Simulation summary

compound  space group  method  remark  net magnetic moment μ [μB per atom]
monoclinic Ba4CoFeN4  P21/m  HSE06 hybrid DFT  the magnetic order is undecided  0.0
monoclinic Nd2PdPb  Pm  r2SCAN meta-GGA  4f moments left out  0.0
rhombohedral Mn3Cu4Si  R-3m  r2SCAN meta-GGA  -  0.0
cubic Mn3Ni24AlGe4  Pm-3m  r2SCAN meta-GGA  -  0.6
GeS2  C2  HSE06 hybrid DFT  -  0.0
trigonal Rb2Bi3Sc2TiOs3O18  P3  HSE06 hybrid DFT  -  0.0
monoclinic NiTi2Te5  Pm  r2SCAN+rVV10  -  0.0
hexagonal molybdenum monosulfide (MoS)  P63/m  r2SCAN+rVV10  -  0.0